Computed values

Ni3Al4 (R-3m) was studied in EAM (force field) (remark: doubtful: it relaxed to a cell whose proportions differ from the given one's by over 8%), where its G_H equals 34.16 GPa, its Young's modulus E in the Hill approximation equals 88.91 GPa, its elastic constant C11 equals 117.6 GPa, its elastic constant C12 equals 49.38 GPa, its elastic constant C13 equals 47.79 GPa and its elastic constant C33 equals 150.2 GPa.

Within PET-OMAD-S+D3(BJ) (machine-learned potential), Sc2InAlGaN5 (Cm, No. 8) is found to have a G_H of 125.1 GPa, a Young's modulus E in the Hill approximation of 311.7 GPa, a max. Γ phonon freq. (computed cell) of 654.5 cm⁻¹, an energy relative to the composition-weighted average of Sc2InAl2N5 and Sc2InGa2N5 in their Cm forms of 0.457 meV atom⁻¹, a Hill-averaged Poisson ratio of 0.245 and a longitudinal wave velocity of the polycrystalline aggregate of 7.898 km s⁻¹.

In2AlAs2Sb (P3m1, No. 156) was studied in LDA, where its G_H equals 26.95 GPa, its Young's modulus E in the Hill approximation equals 69.86 GPa, its elastic constant C11 equals 96.15 GPa, its elastic constant C12 equals 40.12 GPa and its elastic constant C13 equals 32.79 GPa.

VWSi4 (C2/m, No. 12) was studied in SevenNet-l3i5 (machine-learned potential), where its G_H equals 90.59 GPa and its Young's modulus E in the Hill approximation equals 237.1 GPa.

Cd4S2SeTe (R3m) was studied in PBEsol, where its G_H equals 13.67 GPa, its Young's modulus E in the Hill approximation equals 37.72 GPa, its elastic constant C11 equals 74.16 GPa, its elastic constant C12 equals 44.84 GPa and its elastic constant C13 equals 37.54 GPa.

Al2In2PAs3 (Pmm2) was studied in PBE, where its G_H equals 33.29 GPa, its Young's modulus E in the Hill approximation equals 84.42 GPa, its energy relative to the composition-weighted average of In4PAs3 and Al4PAs3 in their Pmm2 forms equals 16.07 meV atom⁻¹, its Hill-averaged Poisson ratio equals 0.268, its estimated Vickers hardness (empirical correlation) equals 5.027 GPa and its longitudinal wave velocity of the polycrystalline aggregate equals 4.898 km s⁻¹.

Within SevenNet-l3i5 (machine-learned potential), CoNiGeSi (P21) is found to have a G_H of 47.43 GPa and a Young's modulus E in the Hill approximation of 130.7 GPa.

Mg (Im-3m) was studied in MEAM (force field), where its G_H equals 18.68 GPa, its Young's modulus E in the Hill approximation equals 48.06 GPa, its elastic constant C11 equals 46.78 GPa, its elastic constant C12 equals 32.85 GPa, its elastic constant C44 equals 35.25 GPa and its Hill-averaged Poisson ratio equals 0.286. In experiments on Mg (A3, P63/mmc), the Poisson's ratio is 0.291 (298 K). In experiments on Mg (P63/mmc), the shear modulus is 17 GPa (298 K, annealed). In experiments on Mg (hcp, P63/mmc), the Young's modulus is 45 GPa (298 K).

Within PET-OMat-S (machine-learned potential), Ga2Al2PN3 (Fmm2) is found to have a G_H of 84.29 GPa, a Young's modulus E in the Hill approximation of 210.3 GPa, a max. Γ phonon freq. (computed cell) of 620.7 cm⁻¹ and an energy relative to the composition-weighted average of GaAlP2 and GaAlN2 in their P-4m2 forms of 179.4 meV atom⁻¹.

Within MACE-MPA-0 (machine-learned potential), Mg6TeSe5 (P31m, No. 157) is found to have a G_H of 16.89 GPa, a Young's modulus E in the Hill approximation of 45.04 GPa, a max. Γ phonon freq. (computed cell) of 265.5 cm⁻¹, an energy relative to the composition-weighted average of MgTe and MgSe in their P63mc forms of 6.133 meV atom⁻¹, a Hill-averaged Poisson ratio of 0.333 and a longitudinal wave velocity of the polycrystalline aggregate of 4.539 km s⁻¹.

Within PET-OMAD-S+D3(BJ) (machine-learned potential), Bi8Te3Se3 (C2/m, No. 12) is found to have a G_H of 16.60 GPa and a Young's modulus E in the Hill approximation of 44.67 GPa.

Li4Al3GaO8 (C2, No. 5) was studied in MACE-MPA-0 (machine-learned potential), where its G_H equals 51.23 GPa, its Young's modulus E in the Hill approximation equals 129.2 GPa, its max. Γ phonon freq. (computed cell) equals 801.6 cm⁻¹, its energy relative to the composition-weighted average of LiAlO2 and LiGaO2 in their P41212 forms equals 1.274 meV atom⁻¹, its Hill-averaged Poisson ratio equals 0.261 and its longitudinal wave velocity of the polycrystalline aggregate equals 7.447 km s⁻¹.

CsRbO6Cl2 (R3m, No. 160) was studied in PBE, where its G_H equals 4.88 GPa, its Young's modulus E in the Hill approximation equals 12.37 GPa, its elastic constant C11 equals 27.69 GPa, its elastic constant C12 equals 10.43 GPa, its elastic constant C13 equals 8.90 GPa and its elastic constant C33 equals 5.91 GPa.

Within PET-MAD-S 1.6+D3(BJ) (machine-learned potential), RbK5F6 (C2/m, No. 12) is found to have a G_H of 20.31 GPa, a Young's modulus E in the Hill approximation of 51.38 GPa, a max. Γ phonon freq. (computed cell) of 272.8 cm⁻¹, an energy relative to the composition-weighted average of KF and RbF in their Fm-3m forms of 3.781 meV atom⁻¹, a Hill-averaged Poisson ratio of 0.265 and a longitudinal wave velocity of the polycrystalline aggregate of 4.705 km s⁻¹.

Within MACE-MPA-0 (machine-learned potential), Si5CGe4 (R3m, No. 160) is found to have a G_H of 37.70 GPa, a Young's modulus E in the Hill approximation of 97.57 GPa, an elastic constant C11 of 133.7 GPa, an elastic constant C12 of 57.73 GPa, an elastic constant C13 of 45.16 GPa and an elastic constant C33 of 147.8 GPa.

Pd3IrPt2Ge3 (Pm, No. 6) was studied in PET-OMat-S (machine-learned potential), where its G_H equals 42.78 GPa, its Young's modulus E in the Hill approximation equals 118.4 GPa, its max. Γ phonon freq. (computed cell) equals 249.3 cm⁻¹, its energy relative to the composition-weighted average of PdPtGe and PdIrGe in their Pm forms equals 8.103 meV atom⁻¹, its Hill-averaged Poisson ratio equals 0.384 and its longitudinal wave velocity of the polycrystalline aggregate equals 4.141 km s⁻¹.